Bi3PS3 (space group P21/m, No. 11)
functional: PET-OMat-S (machine-learned potential)
B0: 24 GPa

CsKTe (space group P4/nmm, No. 129)
functional: GGA-PBEsol
B0: 13 GPa

Ca2Ir2GaGe (space group P4mm, No. 99)
functional: MACE-MPA-0 (machine-learned potential)
B0: 65 GPa

B5N4P (space group I-4, No. 82)
functional: GGA-PBEsol
B0: 308 GPa

TaIr2RuSi2 (space group I4mm)
functional: MACE-MPA-0 (machine-learned potential)
B0: 304 GPa

Nb2VMo (space group F-43m, No. 216)
functional: PET-OMat-S (machine-learned potential)
B0: 189 GPa

WNi8 (space group I4/mmm, No. 139)
functional: PET-OMat-S (machine-learned potential)
B0: 214 GPa

Ag3Bi3ZrS8 (space group R-3m, No. 166)
functional: MACE-MPA-0 (machine-learned potential)
B0: 49 GPa

SrLaAgTe3 (space group P21/m)
functional: PET-OMat-S+D3(BJ) (machine-learned potential)
B0: 37 GPa

CaLa5Au6 (space group Immm, No. 71)
functional: MACE-MPA-0 (machine-learned potential)
B0: 59 GPa

EuZnAl3 (space group F222, No. 22)
functional: GGA-PBEsol
B0: 65 GPa

Ir4YBiO12 (space group C2/m, No. 12)
functional: GGA-PBEsol
remark: doubtful
B0: 145 GPa

Pd5Ag3 (space group Cmmm, No. 65)
functional: HSE
B0: 136 GPa

ScCoRhSn (space group Pmmm)
functional: r²SCAN
B0: 145 GPa

Fe5Co (space group P2/m, No. 10)
functional: EAM (force field)
B0: 177 GPa

WCo2Ni (space group I-4m2, No. 119)
functional: SevenNet-0 (machine-learned potential)
B0: 252 GPa

Pd2NiSiGe3 (space group Cm, No. 8)
functional: MACE-MPA-0 (machine-learned potential)
B0: 111 GPa

InSnBi (space group I4mm, No. 107)
functional: GGA-PBEsol
B0: 49 GPa

Au6Sn2Bi3Sb (space group Amm2, No. 38)
functional: GGA-PBEsol
B0: 85 GPa

Li3Al2GaO6 (space group Cm)
functional: GGA-PBEsol
B0: 88 GPa

SrPbZr3O8 (space group Cm, No. 8)
functional: r²SCAN
B0: 103 GPa

Cs2SnF6 (space group Fm-3m, No. 225)
functional: vdW-DF3-opt1
B0: 19 GPa

Rh3BSn (space group P4/mbm, No. 127)
functional: SevenNet-0 (machine-learned potential)
B0: 172 GPa

Ti8Fe6IrRh (space group I4/mmm)
functional: PET-OMat-S (machine-learned potential)
B0: 181 GPa